First-principles data

shorted capacitor of wurtzite Al0.67Sc0.33N (0001) on Ti-ended TiN(111) and under W(110), 8 cation planes thick, ordered alloy with zigzag chains of the rarer cation, rock-salt TiN and bcc W strained to fit the film, abrupt single-domain model, polarized away from the top interface, at the interface that the polarization points away from by r2SCAN+rVV10 (remark: not checked against measurements; the bottom electrode is strained by up to 5.6%) -> 2D density of N(film)···W(electrode) close contacts 18.1 per nm², shortest contact distance between film N and electrode W atoms 2.05 Å, interatomic distance averaged over N(film)···W(electrode) contacts 2.30 Å, 2D density of Al(film)···W(electrode) close contacts 18.1 per nm², shortest contact distance between film Al and electrode W atoms 2.68 Å, interatomic distance averaged over Al(film)···W(electrode) contacts 3.05 Å